{"compound": "Si(001)–Si4O5N2 interface", "system": "Si atom (bonded to 3 Si at 2.34 to 2.42 Å; 3.5 Å from the defect's centre; 1.1 Å into the Si from the interface) at an O vacancy with added F (charge 0; spin moment 1 μB; 2.1 Å into the amorphous Si4O5N2 from the interface) in a stack", "method": "HSE06", "remark": "one small model of the interface", "intrinsic-atomic-orbital (IAO) charge of Si (ground state) [e]": -0.05}